Simulation summary

LAK on r2SCAN geometries run on amorphous InGaZnO4 cooled from the melt at 3 K/ps, Zn atom (bonded to 4 O; 3.26 Å from the defect) at interstitial H (charge -1; as a hydroxyl; nearest metals Zn at 2.5 Å, Zn at 2.6 Å, Ga at 2.7 Å, Zn at 2.8 Å and Ga at 3.2 Å) (remark: such values missed their lab check; a learned potential made the glass; metals trap two of the electrons, and in HSE06 such forms are almost never as stable as charge +1; includes a lasting rearrangement of the glass) finished: ⁶⁷Zn quadrupolar coupling constant C_Q = 26.9 MHz